First-principles data

amorphous Si50B27Mg23 oxynitride with 10% N | r²SCAN+rVV10 (remark: a learned potential made the glass) | bond length averaged over all bonds 1.697 Å | energy of formation ΔE$_f$ -2.63 eV/atom
amorphous 68.4SiO$_2$–19.7K$_2$O–6.6Na$_2$O–5.3B$_2$O$_3$ (mol%) | r²SCAN+rVV10 (remark: a learned potential made the glass) | bond length averaged over all bonds 2.198 Å | energy of formation ΔE$_f$ -2.72 eV/atom
amorphous 70B$_2$O$_3$–30Na$_2$O (mol%) | r²SCAN+rVV10 (remark: a learned potential made the glass) | bond length averaged over all bonds 1.844 Å | energy of formation ΔE$_f$ -2.47 eV/atom
amorphous 52.9SiO$_2$–25.7B$_2$O$_3$–21.3Na$_2$O (mol%) | r²SCAN+rVV10 (remark: a learned potential made the glass) | bond length averaged over all bonds 1.831 Å | energy of formation ΔE$_f$ -2.64 eV/atom
amorphous 31B$_2$O$_3$–23.8Li$_2$O–41.3SiO$_2$–4P$_2$O$_5$ (mol%) | r²SCAN+rVV10 (remark: a learned potential made the glass) | bond length averaged over all bonds 1.661 Å | energy of formation ΔE$_f$ -2.64 eV/atom